DFT results

In experiments on ThHg3 (Ni3Sn type, P63/mmc), the density is 14.39 g/cm³ (calculated from X-ray lattice parameters). When ThHg3 (Pm-3m) is calculated with r²SCAN, the ρ is 13.52 g/cm³, the decomposition energy (negative if stable) is 83 meV atom⁻¹, the energy of cohesion is 2.06 eV atom⁻¹ and the electronic density of states at the Fermi level N(EF) is 0.86 per eV per atom.